{"formula": "polar orthorhombic hafnium dioxide", "sg": "Pca21", "case": "complex of Hf-site La and Hf-site Zr (LaHf–ZrHf), charge 0, spin 1/2, about C1 symmetry, nucleus: Hf with 7 O at 2.03 to 2.26 Å, 4.01 Å from the atom with the most spin", "xc": "HSE06", "remark": "a lower, rearranged state exists; the electron may be partly the host's own; the isotropic part lacks core polarization", "¹⁷⁷Hf HFC principal value Aii (lowest in magnitude) [MHz]": 8.25, "intermediate-magnitude principal value of the ¹⁷⁷Hf hyperfine tensor [MHz]": 8.47, "hafnium-177 hyperfine interaction tensor eigenvalue farthest from zero [MHz]": 23.4}